DFT (PBEsol) predicts that Sc2HfCu in P4/mmm has a ρ_0λ averaged over transport directions of 11.96 10⁻¹⁶ Ω m², a ρλ perpendicular to the c-axis of 10.34 10⁻¹⁶ Ω m², a (ρλ)_c of 17.44 10⁻¹⁶ Ω m², a Poisson's ratio (Voigt–Reuss–Hill average) of 0.283, a longitudinal wave speed c_L in a polycrystal of 4.513 km s⁻¹ and a polycrystalline shear wave velocity of 2.481 km s⁻¹. DFT (PBEsol) gives In2TeSe in P4mm a ρ_0λ averaged over transport directions of 13.42 10⁻¹⁶ Ω m², a ρλ perpendicular to the c-axis of 12.03 10⁻¹⁶ Ω m², a (ρλ)_c of 17.41 10⁻¹⁶ Ω m², a Poisson's ratio (Voigt–Reuss–Hill average) of 0.343, a longitudinal wave speed c_L in a polycrystal of 3.079 km s⁻¹ and a polycrystalline shear wave velocity of 1.506 km s⁻¹. DFT (PBEsol) predicts that TaGa2Al in I-4m2 has a ρ_0λ averaged over transport directions of 51.55 10⁻¹⁶ Ω m², a ρλ perpendicular to the c-axis of 51.38 10⁻¹⁶ Ω m², a (ρλ)_c of 51.90 10⁻¹⁶ Ω m², a Poisson's ratio (Voigt–Reuss–Hill average) of 0.216, a longitudinal wave speed c_L in a polycrystal of 5.453 km s⁻¹ and a polycrystalline shear wave velocity of 3.282 km s⁻¹. DFT (PBEsol) gives NbTi2 in Fd-3m a ρ_0λ averaged over transport directions of 7.879 10⁻¹⁶ Ω m². DFT (PBEsol) predicts that LuY2Cu in P4/mmm has a ρ_0λ averaged over transport directions of 12.41 10⁻¹⁶ Ω m², a ρλ perpendicular to the c-axis of 10.02 10⁻¹⁶ Ω m², a (ρλ)_c of 23.70 10⁻¹⁶ Ω m², a Poisson's ratio (Voigt–Reuss–Hill average) of 0.283, a longitudinal wave speed c_L in a polycrystal of 3.584 km s⁻¹ and a polycrystalline shear wave velocity of 1.970 km s⁻¹. DFT (PBEsol) predicts that MgSc2O in R3m has a ρ_0λ averaged over transport directions of 14.39 10⁻¹⁶ Ω m², a ρλ perpendicular to the c-axis of 12.14 10⁻¹⁶ Ω m², a (ρλ)_c of 22.87 10⁻¹⁶ Ω m², a Poisson's ratio (Voigt–Reuss–Hill average) of 0.375, a longitudinal wave speed c_L in a polycrystal of 5.878 km s⁻¹ and a polycrystalline shear wave velocity of 2.630 km s⁻¹. DFT (PBEsol) gives ScAgAl in P-6m2 a ρ_0λ averaged over transport directions of 9.873 10⁻¹⁶ Ω m², a ρλ perpendicular to the c-axis of 14.18 10⁻¹⁶ Ω m², a (ρλ)_c of 6.141 10⁻¹⁶ Ω m², a Poisson's ratio (Voigt–Reuss–Hill average) of 0.263, a longitudinal wave speed c_L in a polycrystal of 5.458 km s⁻¹ and a polycrystalline shear wave velocity of 3.096 km s⁻¹. DFT (PBEsol) gives BaCa2Mg in P4/mmm a ρ_0λ averaged over transport directions of 18.05 10⁻¹⁶ Ω m², a ρλ perpendicular to the c-axis of 18.20 10⁻¹⁶ Ω m², a (ρλ)_c of 17.76 10⁻¹⁶ Ω m², a Poisson's ratio (Voigt–Reuss–Hill average) of 0.259, a longitudinal wave speed c_L in a polycrystal of 3.355 km s⁻¹ and a polycrystalline shear wave velocity of 1.914 km s⁻¹.